When Mo₃Ni (Pm3̄m) is calculated with DFT (PBE), the compression modulus is 242 GPa. We ran PET-OMAD-S (machine-learned potential) on SiGeO₄ (I4₁md) and found that its compression modulus is 253 GPa. When InAl2P2As (I-4m2) is calculated with DFT (PBEsol), the compression modulus is 75 GPa. We ran PET-OMAD-S (machine-learned potential) on TiAg₂Al (P4mm) and found that its compression modulus is 112 GPa.